Calculated properties

With TASK, we obtain for an As vacancy with extra H near the As-terminated In₀.₅Ga₀.₅As(001)/Al₂O₃ interface (1.1 Å into the In0.5Ga0.5As from interface 1, the upper As-terminated (001) face of In0.5Ga0.5As against Al2O3) (remark: one site in one model; its depth differs with its charge; the same calculation in HSE06 missed its lab check) a thermodynamic charge-state transition energy (+2/0) from the valence band top of In₀.₅Ga₀.₅As of 0.75 eV.